crystal	symmetry	theory	result
BaAuSF	Cmme	r2SCAN	elastic modulus c44 12.5 GPa; elastic modulus c55 37.4 GPa; elastic modulus c66 24.1 GPa
Ra2MgCl6	P2_1/c, monoclinic	r2SCAN+rVV10	formation enthalpy -2.72 eV per atom
Nd2Ni7P4	Pmn2_1, orthorhombic	r2SCAN	Nd 5d PDOS at E_F (states/eV/Nd atom) 0.54; Ni 3d PDOS at E_F (states/eV/Ni atom) 0.66; P 3p PDOS at E_F (states/eV/P atom) 0.32
Pb4O(PO4)2	P2_1/c, monoclinic	r2SCAN shifted to the HSE06 gap	lowest photon energy with direct absorption coefficient α_dir ≥ 1 μm⁻¹ 4.64 eV; calculated absorption threshold measured from the band-gap energy 0.23 eV; lowest photon energy with direct absorption coefficient α_dir ≥ 10 μm⁻¹ 4.78 eV; direct absorption coefficient at 589 nm 0.00 per μm; ideal solar cell efficiency η (thickness L = 0.5 μm, direct absorption) 0.0 %
strontium germanate	P2_12_12_1, orthorhombic	r2SCAN	Ge 4s PDOS per atom integrated over occupied states 0.6; Ge 4s-band center vs. VBM (occupied states) -6.37 eV; Ge 4p PDOS per atom integrated over occupied states 1.0; Ge 4p-band center vs. VBM (occupied states) -3.32 eV; O 2p PDOS per atom integrated over occupied states 5.1; O 2p-band center vs. VBM (occupied states) -1.58 eV
i-MAX Y2Mo4Al3C3	C2/c, monoclinic	r2SCAN	average Bader charge of Y 1.63 e; average Bader charge of Mo 0.48 e; average Bader charge of Al -0.16 e; average Bader charge of C -1.57 e
chromium carbodiimide	R-3c, rhombohedral	r2SCAN	basal-plane hole effective mass 3.6 m_0; hole effective mass along the c axis 0.47 m_0
LaYCu2O4	P-3m1	r2SCAN	basal-plane hole effective mass 4.3 m_0; hole effective mass along the c axis 3.9 m_0